Calculations on tetragonal Al₂SbAs [P4/mmm] (uniaxial strain ∥ [110]: -1.2%) with PBEsol (remark: without LO-TO splitting) yield a highest phonon wavenumber at q = 0 (without LO–TO splitting) of 277 cm^-1.
With PBEsol, we obtain for wurtzite ZnSe (biaxially strained by +1% in the (11-20) plane) a strain energy of 1.452 meV per atom and an average of the two in-plane principal stresses (tension taken as positive) of 1.155 GPa.